DFT results

Calculations on a neutral Pb atom on Si's site in clean Si(001)-(2×1) with a top layer of As (in-plane supercell area 2.36 nm²) with ωB97M-V//r2SCAN+rVV10 (remark: r2SCAN+rVV10 missed its lab check) yield a segregation energy from the ninth atomic layer to the second atomic layer (negative if favourable) of -0.51 eV, a segregation energy from the ninth atomic layer to the third atomic layer (between the dimer rows) (negative if favourable) of -0.49 eV, a segregation energy from the ninth atomic layer to the fourth atomic layer (between the dimer rows) (negative if favourable) of -0.35 eV, a segregation energy from the ninth atomic layer to the fourth atomic layer (under a dimer row) (negative if favourable) of 0.27 eV and a segregation energy from the ninth atomic layer to the sixth atomic layer (negative if favourable) of -0.02 eV. Calculations on a neutral Te atom on Si's site in clean Si(001)-2×1, strained by −1.5% in its plane (2.29 nm² cell) with rev-vdW-DF2//r2SCAN+rVV10 (remark: r2SCAN+rVV10 missed its lab check; may include the trapping of the dopant's carrier) yield a segregation energy from the ninth atomic layer to the second atomic layer (negative if favourable) of -1.22 eV and a segregation energy from the ninth atomic layer to the third atomic layer (between the dimer rows) (negative if favourable) of -0.52 eV.